Simulation summary

Crystal & Symmetry & System & Method & Remark & Result \\
\hline
Ta & Im-3m & O migration by the interstitial mechanism & RPBE on rescaled r2SCAN geometries & the same calculation in r2SCAN missed its lab check on diffusivities & migration barrier for diffusion in three dimensions (without zero-point energy) 0.88 eV; migration barrier for diffusion in three dimensions (with zero-point energy from r2SCAN) 0.86 eV \\
IrAl & Pm3̄m & P diffusing interstitially & r2SCAN & not checked against measurements; the real crystal is probably full of vacancies, unlike this ideal one; the small cell strains the interstitial, raising its energy; the small cell strains the saddle, raising its energy & migration barrier for diffusion in three dimensions (without zero-point energy) 0.63 eV; migration barrier for diffusion in three dimensions (with zero-point energy) 0.61 eV \\
scandium trialuminide (Al₃Sc) & Pm3̄m & H diffusing interstitially & RPBE on rescaled r2SCAN geometries & not checked against measurements & migration barrier for diffusion in three dimensions (without zero-point energy) 0.14 eV; migration barrier for diffusion in three dimensions (with zero-point energy from r2SCAN) 0.13 eV \\
palladium silicide (Pd₂Si) & P6̄2m & F diffusing interstitially & r2SCAN & not checked against measurements & migration barrier for diffusion in three dimensions (without zero-point energy) 2.04 eV; migration barrier for diffusion in three dimensions (with zero-point energy) 2.04 eV \\
titanium aluminide (TiAl) & P4/mmm & B diffusing interstitially & r2SCAN+rVV10 on rescaled r2SCAN geometries & not checked against measurements; run without spin, though r2SCAN would give the crystal moments & migration barrier for diffusion in three dimensions (without zero-point energy) 2.25 eV; migration barrier for diffusion in three dimensions (with zero-point energy from r2SCAN) 2.21 eV \\
purple plague (AuAl₂) & Fm3̄m & H diffusing interstitially & r2SCAN & not checked against measurements & migration barrier for diffusion in three dimensions (without zero-point energy) 0.10 eV; migration barrier for diffusion in three dimensions (with zero-point energy) 0.04 eV \\
iridium (Ir) & Fm3̄m & Br diffusing interstitially & PBEsol on rescaled r2SCAN geometries & not checked against measurements; the small cell strains the interstitial, raising its energy; the small cell strains the saddle, raising its energy & migration barrier for diffusion in three dimensions (without zero-point energy) 1.28 eV; migration barrier for diffusion in three dimensions (with zero-point energy from r2SCAN) 1.25 eV \\
TiSi & Pnma & N migration by the interstitial mechanism & RPBE on rescaled r2SCAN geometries & not checked against measurements & migration barrier for diffusion in three dimensions (without zero-point energy) 1.40 eV; migration barrier for diffusion in three dimensions (with zero-point energy from r2SCAN) 1.39 eV \\
W & Im-3m & C migration by the interstitial mechanism & r2SCAN+rVV10 on rescaled r2SCAN geometries & the same calculation in r2SCAN missed its lab check on diffusivities & migration barrier for diffusion in three dimensions (without zero-point energy) 1.64 eV; migration barrier for diffusion in three dimensions (with zero-point energy from r2SCAN) 1.60 eV \\
TaC & Fm-3m & B migration by the interstitial mechanism & r2SCAN+rVV10 on rescaled r2SCAN geometries & not checked against measurements & migration barrier for diffusion in three dimensions (without zero-point energy) 1.31 eV; migration barrier for diffusion in three dimensions (with zero-point energy from r2SCAN) 1.30 eV \\
rhodium (Rh) & Fm3̄m & F diffusing interstitially & PBEsol on rescaled r2SCAN geometries & not checked against measurements & migration barrier for diffusion in three dimensions (without zero-point energy) 0.98 eV; migration barrier for diffusion in three dimensions (with zero-point energy from r2SCAN) 0.93 eV \\
tantalum nitride (TaN) & P6̄2m & O diffusing interstitially, via a kick-out step in which O replaces a lattice N atom & r2SCAN & not checked against measurements; a lower path may have been missed & migration barrier for diffusion in three dimensions (without zero-point energy) 4.99 eV; migration barrier for diffusion in three dimensions (with zero-point energy) 4.95 eV \\